CuIn2PSe2 (I-4m2) by r²SCAN+rVV10 => highest principal lattice thermal conductivity (LTC) at 300 K from an r2SCAN phonon BTE calculation 10.35 W m-1 K-1, ΔκL/κL from natural to isotopically pure composition (r2SCAN+vdW, 300 K) 0.59 %
Tb4CoAg (F-43m), (311) surface, no spin by r2SCAN => specific surface energy 1.1 J m-2
ZnSnAsP(101) (I2_12_12_1) by r²SCAN+rVV10 => specific surface energy 0.8 J m-2
AgIn5S8(310) (F-43m) by r2SCAN (remark: perhaps lowered by a distortion) => specific surface energy 0.5 J m-2
YIrGe (Pnma) by r²SCAN+rVV10 => shear elastic modulus 74 GPa, modulus of elasticity 191 GPa
Hf2ZrN4 (Pnma) by r2SCAN => formation energy -1.8 eV per atom
YAgTe2 (P-42_1m) by r2SCAN => electronic contribution to the dielectric constant from r2SCAN 9.74
Ra5Ta4O15 (P-3m1) by HSE06 => formation energy -3.0 eV per atom
Ca2MnTiO5 (Ima2) by HSE06, on the structure from r²SCAN+U, of the electrons alone, at long wavelengths => refractive index anisotropy (Δn) 0.067, refraction index 2.039
ScNi3Si2 (C2/m) by r2SCAN (remark: the magnetic order is undecided) => net magnetization 0.0 μ_B/atom
Sb8Te9 (R-3m) by r²SCAN+D4 => four-phonon scattering fraction for heat-carrying modes at 300 K from the Boltzmann transport equation with r2SCAN 12.0 %, Λ50 at 300 K (phonon BTE, r2SCAN) 9.6 nm
Mg5VO6 (C2/m), temperature: 300, mass of: V, mass: 24.3 by Boltzmann equation in r²SCAN+U, with V's mass set to 24.3 (remark: without scattering by spins) => b-axis κL at 300 K (r2SCAN+U, phonon BTE, one element's mass altered) 33.33 W m-1 K-1, κL along c at 300 K (r2SCAN+U BTE, modified mass for one element) 37.92 W m-1 K-1
GaTa3O9 (Pmc2_1), element: O by r²SCAN, initial state alone => average O 1s binding energy in the initial-state approximation 526.74 eV, initial-state ΔEB of O 1s (max − min over sites) 1.34 eV
ScTaC (R-3m) by r2SCAN => volume 15 A^3/atom
SrLa5Bi6 (C2/m) by r²SCAN+rVV10, with independent particles => imaginary part of the film's refractive index at 193 nm 2.23, film refractive index at 193 nm 1.23
InGa2As3 (Cc) by r²SCAN+rVV10 => highest principal lattice thermal conductivity (LTC) at 300 K from an r2SCAN phonon BTE calculation 18.01 W m-1 K-1
Li2PbMgO4 (I-4m2) by r2SCAN => electronic contribution to the dielectric constant from r2SCAN 4.48
Sr2CaO3 (Fddd) by Boltzmann equation in r²SCAN => lattice thermal conductivity anisotropy ratio κ_max/κ_min at 300 K (BTE, r2SCAN) 1.17, smallest principal value of the lattice thermal conductivity tensor at 300 K from the Boltzmann transport equation with r²SCAN 5.69 W m-1 K-1, r2SCAN average phonon linewidth-to-frequency ratio at 300 K 2.8 %, average lattice thermal conductivity at 300 K from the Boltzmann transport equation with r2SCAN 6.22 W m-1 K-1
InGa2N3 (Cmc21) by HSE06 => calculated smallest direct gap 2.15 eV
TlLaO3 (P2_1/m) by G₀W₀@r²SCAN => G0W0 Fermi surface complexity factor for holes 4.7, minimum directional hole effective mass (G₀W₀) 1.62 mₑ, G0W0 hole effective mass along the heaviest direction 14.83 mₑ, assured Nv*K* for holes from single-shot GW 3.9, assured hole density-of-states effective mass (G0W0) 4.79 mₑ
Mg2TaN3 (Cmc2_1) by r2SCAN => volumetric mass density 5.70 g/cm3, E_hull (compound itself excluded from the hull) 53 meV/atom, cohesive energy per atom 5.56 eV per atom
GaNbO4 (C2/m) by r2SCAN => highest principal lattice thermal conductivity (LTC) at 300 K from an r2SCAN phonon BTE calculation 11.10 W m-1 K-1
GaSnO3 (P-31m) by evGW0 => calculated VBM–CBM gap 3.7 eV
Hf2GaC (P6_3/mmc) by the Boltzmann equation for a metal (on r²SCAN's electron-phonon coupling, with PBEsol's spin-orbit correction) => electron MFP at 300 K (r²SCAN, incl. SOC correction if any) 9.9 nm, electron-phonon resistivity ρe-ph at T = 300 K 19.63 μΩ·cm, line resistivity at 8 nm linewidth and 300 K (square cross-section, r2SCAN with any spin-orbit coupling correction) 25.0 μΩ·cm, electron Drude lifetime τD at T = 300 K from r2SCAN, with spin–orbit correction if any 14.2 fs, r2SCAN electrical resistivity anisotropy ratio (max/min, including any SOC correction) 6.03, r2SCAN electron-phonon resistivity at 300 K in the lowest-resistivity direction, including any SOC correction 14.17 μΩ·cm
YZrFe4 (F-43m), (311) surface by r2SCAN => specific surface energy 1.9 J m-2
alpha-GaTe by r²SCAN+rVV10 => formation energy -0.4 eV per atom [experiment: formation enthalpy -78 kJ/mol (298 K, calorimetry)]
ZrGe2O6 (P-31m) by the Bethe-Salpeter equation (on r²SCAN's bands, from G0W0's gap) => calculated lowest dipole-allowed excitonic transition energy (using the G_0W_0 gap) 5.42 eV
Zr3GaO (Cmcm) by r2SCAN => electrical resistivity due to phonon scattering at 300 K in the direction of highest conductivity, calculated with r²SCAN 21.83 μΩ·cm
Mg3PtAl3Ge2 (P-62m), wavelength: 532, thickness: 10 by PBEsol => smallest principal value of ħω_p 3.70 eV, plasma frequency anisotropy ωp,mid/ωp,max along the principal axes 0.69, reflectance at 532 nm 58 %, −ε1/ε2 at 532 nm 0.00, CIELAB L* 81, a* 5
ε-Fe3C(20-21) by r2SCAN => specific surface energy 2.3 J m-2
Ba2TeCl2 (P-3m1) by Boltzmann equation in r²SCAN => off-diagonal share of the lattice thermal conductivity at 300 K from r2SCAN Boltzmann transport 2.78 %, r2SCAN anisotropy ratio (max/min) of the lattice thermal conductivity κL at 300 K 1.05, lattice thermal conductivity along the least conductive direction at 300 K (r2SCAN) 2.61 W m-1 K-1, r2SCAN average phonon linewidth-to-frequency ratio at 300 K 2.0 %, average lattice thermal conductivity at 300 K from the Boltzmann transport equation with r2SCAN 2.65 W m-1 K-1
Sr2Pd3In(01-15) (R-3m) by r2SCAN => workfunction 3.0 eV